DFT results

With DFT (PBEsol), we obtain for NbMoCN (P3m1) (+2% uniaxial strain along [1-100]) a volume of 10.6 Å³/atom.